| crystal | symmetry | case | functional | remark | result | lab value |
|---|---|---|---|---|---|---|
| fluorite-type LaH₂ | - | - | DFT-r2SCAN | - | electronic density of states near the Fermi level (within about 0.2 eV) 0.302 states/eV per atom; mean Fermi velocity ⟨v_F⟩ 5.365 10⁵ m/s; polycrystalline shear modulus in the Voigt-Reuss-Hill approximation 37.11 GPa; VRH-averaged elastic modulus E 93.41 GPa; single-crystal elastic constant C11 94.54 GPa; single-crystal elastic constant C12 49.54 GPa | - |
| Hg2TiMnO6 | P4/mmm | - | DFT-PBE | doubtful | electronic density of states near the Fermi level (within about 0.2 eV) 0.212 states/eV per atom; electron spin polarization in an energy window around E_F 25.62 % | - |
| tetragonal Cu₂Sb | No. 129 | - | PBE+rVV10L | - | electronic density of states near the Fermi level (within about 0.2 eV) 0.315 states/eV per atom | - |
| tetragonal NiRu | No. 123 | - | DFT-PBE | - | electronic density of states near the Fermi level (within about 0.2 eV) 1.390 states/eV per atom; mean Fermi velocity ⟨v_F⟩ 3.714 10⁵ m/s | - |
| hexagonal RuAl | No. 187 | on the lattice of AgAl | DFT-PBE | - | electronic density of states near the Fermi level (within about 0.2 eV) 1.037 states/eV per atom; mean Fermi velocity ⟨v_F⟩ 3.763 10⁵ m/s | - |
| Li2NaPb | Fm-3m | - | DFT-PBE | - | electronic density of states near the Fermi level (within about 0.2 eV) 0.433 states/eV per atom; mean Fermi velocity ⟨v_F⟩ 6.381 10⁵ m/s; direction-averaged Drude plasma frequency 4.815 eV; ⟨ρλ⟩ (orientational average) 14.54 10⁻¹⁶ Ω m² | - |
| TaCoAl4 | R-3m | - | DFT-PBE | - | electronic density of states near the Fermi level (within about 0.2 eV) 0.655 states/eV per atom | - |
| trigonal Mn₂SSe | No. 156 | - | DFT-PBEsol | not the ground state; doubtful | electronic density of states near the Fermi level (within about 0.2 eV) 0.424 states/eV per atom; electron spin polarization in an energy window around E_F -40.01 % | - |
| B2 FeCo | - | - | PW91 | - | electronic density of states near the Fermi level (within about 0.2 eV) 0.718 states/eV per atom; mean Fermi velocity ⟨v_F⟩ 3.869 10⁵ m/s; electron spin polarization in an energy window around E_F -55.90 %; largest atomic spin magnetic moment 2.775 μB | ordered moment = 3 μB (B2, for Fe, ordered alloy, approximate value, polarised neutron diffraction) |
| tetragonal TiCoNiAl | No. 99 | - | DFT-PBEsol | - | electronic density of states near the Fermi level (within about 0.2 eV) 0.937 states/eV per atom; mean Fermi velocity ⟨v_F⟩ 2.645 10⁵ m/s | - |
| cubic NbAl₂ | No. 225 | - | DFT-PBE | doubtful | electronic density of states near the Fermi level (within about 0.2 eV) 1.109 states/eV per atom | - |
| TiCoGe2 | Pmn21 | - | DFT-PBE | - | electronic density of states near the Fermi level (within about 0.2 eV) 0.649 states/eV per atom | - |